DFT results

InGaAs2, recoiling In atom, CuAu-ordered ZB, knock-on atom with 4 As neighbours, 144-atom box at 0 K, near-[111] recoil (≈3° off), 2° off the nearest bond, undeflected path passing 0.1 Å from the As atom 2.6 Å ahead, single 10.9 eV recoil run; r2SCAN molecular dynamics; residual As vacancy count 1; residual Ga vacancy count 0.00; residual In vacancy count 0.00; total number of atoms left in interstitial, off-lattice or antisite positions 2; like-atom replacement count 0.00; final distance of the primary recoil atom from its original lattice site 0.7 Å